DFT results

At the MPB, on r²SCAN+rVV10 with the gap of HSE06 level, In4Te7Se3 (space group Pm, monoclinic) shows a min. pitch of two adjacent waveguides operating at 1550 nm of 906 nm.
According to MPB, on r²SCAN+rVV10 with the gap of HSE06, Al2SbAs (space group P-4m2, tetragonal) has a min. pitch of two adjacent waveguides operating at 1550 nm of 1179 nm.
According to MPB, on r²SCAN+rVV10 with the gap of HSE06, W7Se6S8 (space group P-62c, hexagonal) has a min. pitch of two adjacent waveguides operating at 1550 nm of 975 nm.
According to MPB, on r²SCAN with the gap of HSE06, CdI2-type HfS2 has a min. pitch of two adjacent waveguides operating at 1550 nm of 1235 nm.
At the MPB, on r²SCAN with the gap of HSE06 level, AgScGeSe3 (space group R3m, rhombohedral) shows a min. pitch of two adjacent waveguides operating at 1550 nm of 1187 nm.